Simulation summary

PET-MAD-S 1.6 (machine-learned potential) predicts that ordered Rb1.5K0.5Te (P-4m2) has an average volume per atom of 50.1 Å³ per atom.
optB86b-vdW gives Ga2In3Rh (Immm) an average DOS within approximately ±0.2 eV of the Fermi level of 0.437 states/eV per atom.